Computed values

formula; space group; theory; remark; energy of mixing from InGaSSe and InAlSSe in the Pm structure [meV/atom]
AlGaIn₂S₂Se₂; Pm; r2SCAN+D4; doubtful: it includes the strain energy of another functional's geometry; -13.35